Computed values

| formula | system | functional | remark | minimum bond distance r_min(Hf–O) [angstrom] | length of the longest hafnium–oxygen bond [angstrom] | d(Hf–O_ads) [angstrom] |
|---|---|---|---|---|---|---|
| hydroxylated m-HfO2(-111) with terminal and bridging OH coverages of 2.3 and 2.3 nm⁻² | surface Hf atom (bonded to 6 O, and to O of the adsorbate; 1.9 Å below the adsorbate-free surface's top heavy atom) beside reacted SOCl2 (split into ClOS (on Hf and O) and Cl (on Hf)), adsorbate coverage of 0.76 per nm² | r2SCAN+rVV10 | other products may be lower | 2.02 | 2.28 | 2.42 |